Crystal  Symmetry  System  Functional  Result
GePtS2Se2  P2/m  -  rVV10  density 6.337 g/cm³; mean distance to the nearest neighbour 2.483 Å; lattice constant a 5.548 Å; lattice constant b 3.670 Å; lattice constant c 6.303 Å; β of the conventional cell 90.30 °
AlGa<sub>7</sub>P<sub>2</sub>As<sub>6</sub>  R3, no. 146  +2.4% biaxial strain in the (0001) plane, other dimensions held  DFT-LDA  theoretical band gap 0.0 eV